DFT results

When gaseous NiMe2(cod) (name: (1,5-cyclooctadiene)dimethylnickel) is calculated with ωB97X-D3(BJ), the zero-point energy is 7.014 eV.
We ran ωB97X-D3(BJ) on gaseous Fe(CO)4(N2) (name: tetracarbonyl(dinitrogen)iron) and found that its zero-point energy is 1.163 eV.
We ran ωB97X-D3(BJ) on gaseous ScEt3⁻ (doublet, rearranged, anion of: triethylscandium) and found that its zero-point energy is 5.112 eV.
When gaseous CoCp(CO)(SMe2)⁻ (doublet, in loosely held pieces, anion of: carbonyl(cyclopentadienyl)(dimethyl sulfide)cobalt) is calculated with ωB97X-D3(BJ), the zero-point energy is 4.561 eV.
When gaseous PH2(NiPr2) (name: (diisopropylamino)phosphine) is calculated with ωB97X-D3(BJ), the zero-point energy is 5.849 eV.